DFT results

With PBEsol+DMFT at 600 K with a fixed double counting, we obtain for monoclinic Al₅Fe₆Nb [P2/m, no. 10] (double counting: fixed, bands: pbesol, kelvin: 600) a relative DMFT spectral weight of the magnetic ions at the poorer gap edge (taken as 0 for no gap or a gap set by a wide band) of 0.00 %.
Calculations on orthorhombic P₂RhW₃ [Imm2, no. 44] with r2SCAN+rVV10 yield a crystal density of 13.56 g/cm³, a ΔE vs. competing phases of 123 meV/atom, a cohesive energy of 6.66 eV/atom and a total DOS at the Fermi energy of 0.37 per eV per atom.
With r²SCAN, we obtain for HfFeSi3 [P63/mmc] a ΔE_f of -0.17 eV/atom.
With HSE06, we obtain for orthorhombic Ge₂N₂O [Cmc2₁, no. 36] a calculated VBM–CBM gap of 4.43 eV.
With r²SCAN, we obtain for the orthorhombic Co₂KTe₂ (111) surface [Cmcm, no. 63] an E_vac − E_VBM of 4.23 eV.
Calculations on tetragonal Bi₂FeTe₅ [I4/mmm, no. 139] with r2SCAN+rVV10 yield a volume per atom of 30.9 Å³/atom.
Calculations on ZnFeIn2Ga2O7N [P3m1] with r2SCAN+U yield a volume per atom of 11.7 Å³/atom.
Experiment gives YAs (Fm-3m) a formation enthalpy of -77.4 kcal/mol (NaCl structure). With r²SCAN, we obtain for rock-salt YAs [Fm-3m] a ΔE_f of -1.82 eV/atom.
With r2SCAN+rVV10, we obtain for monoclinic GaHfO₆Sb [P2₁, no. 4] a ΔE_f of -2.50 eV/atom.
Calculations on triclinic CaO₆SrVW [P1̄, no. 2] with HSE06 yield a magnetization M of 0.00 Bohr magnetons per atom.
Calculations on triclinic AgGeRu₂ [P1, no. 1] with r²SCAN yield a ΔE_f of -0.07 eV/atom.
Calculations on orthorhombic GePtY [Imm2, no. 44] with r²SCAN yield a calculated VBM–CBM gap of 0.00 eV.
With r²SCAN, we obtain for orthorhombic Co₅GaIr₂ [Cmmm, no. 65] a bulk elastic modulus of 213 GPa.
Calculations on orthorhombic FeSiV [Pnma, no. 62] with r²SCAN yield a shear modulus G of 88 GPa and a Young's modulus E of 225 GPa.
With r2SCAN+rVV10, we obtain for rhombohedral Nb₃P₄ [R3̄m, no. 166] a ΔE_f of -0.86 eV/atom.
With r²SCAN, we obtain for Sr2TeO5 [P212121] a magnetization M of 0.00 Bohr magnetons per atom.